First-principles data

At the vdW-DF-cx level, LiPtIn2 [Fm-3m] shows a volume of 17.9 Å³/atom.